At the r²SCAN+rVV10 level, the reaction PH3(g) → PH2* + H* (dissociative adsorption; PH2 goes to the Si atom and H to the C atom) at an atom of a step's edge and a top atom bonded to it (bare C and bare Si) on otherwise H-terminated 4H-SiC(0001) with bilayer steps (2.62 nm² simulation cell) (remark: this method missed its lab check on barriers) shows an energy barrier measured from the adsorbed state of 0.69 eV, a transition-state energy relative to the separated reactants of -0.41 eV and a ΔE‡_rev of 2.77 eV.

At the transition-state theory on optB88-vdW//r²SCAN+rVV10 level, the reaction AlMe3 → AlMe2* + Me* (AlMe3 = trimethylaluminium) at a full inhibitor layer of butanethiol (bound by BuSH → C4H9S* + ½ H2; 6.1 per nm²) on clean Cu(111) surface (cell footprint 1.48 nm², gas pressure set to 10 Pa) (remark: not checked against measurements; a higher saddle may lie on the way; no saddle was found; the inhibitors move aside, over an unknown barrier; the product can fall back, so it assumes a further step that takes 1 s; the products lie above the transition state; with estimated vibrations) shows a log₁₀ of the net reaction rate per surface site (s⁻¹) at 150 °C, side reactions ignored of -44.9, a log₁₀ of the net reaction rate per surface site (s⁻¹) at 250 °C, side reactions ignored of -38.7 and a log₁₀ of the net reaction rate per surface site (s⁻¹) at 350 °C, side reactions ignored of -34.5.

At the r²SCAN level, an O atom (bonded to 3 In; to 4 In without the defect; 3.53 Å from the defect) at interstitial H (charge -1; as a hydroxyl; nearest metals Zn at 2.4 Å, Zn at 2.4 Å, Ga at 2.6 Å, In at 2.9 Å and In at 3.5 Å) in low-density a-InGaZnO4 (ρ = 5.24 g/cm³) (remark: such values missed their lab check; a learned potential made the glass; it may ionize in a larger cell; metals trap two of the electrons, and in HSE06 such forms are almost never as stable as charge +1) shows an electric quadrupole coupling constant C_Q of the O-17 nucleus of 1.93 MHz and an asymmetry parameter η of the electric field gradient tensor of 0.65.

According to rev-vdW-DF2, decomposition of adsorbed CH3C(CH3)NC(CH3)N to adsorbed CH3C(CH3)N and adsorbed CH3CN on Co/Si-terminated CoSi(100) (remark: not checked against measurements) has a reaction energy for separately adsorbed reactants and products of -0.34 eV.